Simulation summary

Calculations on Bi diffusing by the vacancy mechanism in niobium carbide in Fm-3m, No. 225 (on the Nb sublattice, in a pair with one Nb vacancy) with DFT (r2SCAN) yield a Bader charge on Bi at the saddle point of 0.67 e, a μ(Bi) at the transition state of 0 Bohr magnetons, a saddle-point relaxation volume of 14.3 Å³ and a nearest bismuth-carbon distance at the transition state of 2.23 angstrom.
With DFT (r2SCAN), we obtain for bismuth in place of an tungsten atom in amorphous Ni₅₅W₄₅ (site average) (remark: a learned potential made the glass) a net atomic charge of Bi from Bader analysis of -0.01 e, a Bader volume of Bi of 19.4 Å³, a magnetic moment of Bi of 0 Bohr magnetons and a distance from Bi to its nearest neighbor of 2.57 angstrom.
With DFT (r2SCAN), we obtain for Bi migration by the vacancy mechanism in TiAlN2 in I41/amd (an ordered alloy, on N's site, paired with a vacancy of N) a QTAIM charge of Bi in the ground-state configuration of -1.69 e, a m_Bi, lowest-energy state of 0.01 Bohr magnetons, a ground-state relaxation volume of 28.4 Å³, a minimum Bi-Al distance in the ground state of 2.31 angstrom, a minimum Bi-Ti distance in the ground state of 2.42 angstrom and a minimum Bi-N distance in the ground state of 2.87 angstrom.
With DFT (r2SCAN), we obtain for Bi on Si's site in TaSi2 in P6222 a q_Bader(Bi) of -0.32 e, a local magnetic moment on Bi of 0 Bohr magnetons, a defect relaxation volume of 13.2 Å³, a shortest Bi-Ta interatomic distance of 2.71 angstrom and a shortest Bi-Si interatomic distance of 2.73 angstrom.
With DFT (r2SCAN), we obtain for Bi diffusing by the vacancy mechanism in tungsten in Pm-3n, No. 223 (on the W sublattice, in a pair with one W vacancy) a QTAIM charge of Bi in the ground-state configuration of 0.01 e, a m_Bi, lowest-energy state of 0 Bohr magnetons, a ground-state relaxation volume of -1.3 Å³ and a minimum Bi-W distance in the ground state of 2.76 angstrom.
With DFT (r2SCAN), we obtain for an extra Bi atom in amorphous Cu50Ta50 (relaxed from the largest voids, mean over sites) (remark: a learned potential made the glass) a net atomic charge of Bi at its resting site from Bader analysis of -0.40 e, a VB(Bi), relaxed site of 22.1 Å³, a magnetic moment on Bi at its relaxed site of 0 Bohr magnetons and a first-neighbour distance of the Bi atom at its local energy minimum of 2.59 angstrom.